DFT results

SevenNet-l3i5 (machine-learned potential) run on CaB2O4 (Cccm) finished: formation energy = -2.62 eV/atom; vs measured: CaB2O4 (Pbcn): formation enthalpy -2031 kJ/mol (298 K)
HSE06+D3(BJ) run on Sc3VO4Br4 (Fmm2), at 3 GPa (remark: without LO-TO splitting) finished: maximum zone-center phonon frequency (no LO-TO splitting) = 702 1/cm
PBEsol run on ZnMgSSe (P-4m2), +3% (001) biaxial strain (remark: without LO-TO splitting) finished: maximum zone-center phonon frequency (no LO-TO splitting) = 357 1/cm
PET-OMAD-S (machine-learned potential) run on TaRh2Al (P4/mmm) finished: bulk modulus = 214 GPa
HSE06 run on Ca6SeTeS4 (C2) finished: D_calc = 3.163 g/cm3, mean NN distance = 2.847 angstrom, cell length a = 7.185 angstrom, unit-cell edge length b = 12.44 angstrom, c lattice constant = 7.163 angstrom, lattice angle β of the conventional cell = 109.4 degrees
PBEsol run on YMoN3 (Ama2) finished: bulk modulus = 136 GPa
rVV10 run on PoTeSe4 (P2/m), [100]–[010] shear strain: +3.6% finished: lowest ω_opt(Γ) (< 0 if imaginary) = 16.01 1/cm
r²SCAN+D4 run on Li3Cs2H5 (C2/m) finished: hole conductivity effective mass (directional harmonic mean) = 1.024 m_0